{"formula": "In3GaNAs3", "sg": "R3m", "xc": "r²SCAN", "theoretical density [g/cm³]": 5.614, "mean nearest-neighbor separation [angstrom]": 2.431, "a [angstrom]": 4.077, "lattice constant c [angstrom]": 40.25, "mean N-site bond distance (CN = 4) [angstrom]": 2.335}
{"formula": "Ca₂Y₂AgAuTe₆", "sg": "Amm2", "case": "ε_biax = +2% in the (001) plane", "xc": "HSEsol", "calculated direct band gap [eV]": 1.580}
{"formula": "Ta₂WSiC₄", "sg": "P3m1", "case": "ε_biax = +0.8% in the (0001) plane", "xc": "PBEsol", "V/N [Å³/atom]": 12.8}
{"formula": "HP3-SiS₂", "xc": "QSGW", "calculated direct band gap [eV]": 5.104}
{"formula": "barium iron carbide (BaFe₂C₂)", "sg": "I4/mmm", "case": "ε_biax = -3% in the (001) plane", "xc": "SOGGA", "remark": "without LO-TO splitting", "maximum zone-center phonon frequency (no LO-TO splitting) [cm⁻¹]": 660}
{"formula": "intermetallic Pd₅Li", "sg": "Cmmm", "xc": "LDA", "remark": "doubtful: it includes the strain energy of another functional's geometry", "ΔE_f [eV per atom]": -0.15}
{"formula": "Cu₂MnSiSe₄", "sg": "I4̄2m", "xc": "HSE06", "a [angstrom]": 5.678, "lattice constant c [angstrom]": 10.98, "theoretical density [g/cm³]": 4.936, "mean nearest-neighbor separation [angstrom]": 2.365, "minimum first-shell coordination distance d_min of Se [angstrom]": 2.294, "first-shell Se bond distance (max.) [angstrom]": 2.581}
{"formula": "ScInN2", "sg": "Pmmn", "case": "at 4 GPa", "xc": "PBEsol", "lowest optical phonon frequency at Γ (imaginary shown as negative) [cm⁻¹]": 117.7, "average lattice thermal conductivity at room temperature [W/m·K]": 13.91, "average κ_L at room temperature (isotopically pure) [W/m·K]": 13.92}
{"formula": "zinc cadmium tin oxide (ZnCdSn₂O₆)", "sg": "R3", "xc": "MACE-MPA-0 (machine-learned potential)", "K_0 [GPa]": 161}
{"formula": "Cu₂SnSiO₆", "sg": "Pmm2", "case": "applied [100]–[010] shear of +1.5%", "xc": "PBEsol", "remark": "not the ground state; doubtful: it relaxed to a cell whose proportions differ from the given one's by over 8%", "net spin moment [Bohr magnetons per atom]": 0.19}
{"formula": "Lu₂SiS", "sg": "R3̄m", "xc": "HSE06", "elastic modulus C13 [GPa]": 46.25, "elastic modulus C33 [GPa]": 138.0, "elastic modulus C44 [GPa]": 66.91, "ν_H": 0.228, "longitudinal wave velocity of the polycrystalline aggregate [km/s]": 4.202, "shear sound speed (polycrystalline) [km/s]": 2.495}
{"formula": "La2Rh", "sg": "R-3m", "case": "-2.4% biaxial strain in the (0001) plane", "xc": "HSE06", "V/N [Å³/atom]": 32.4}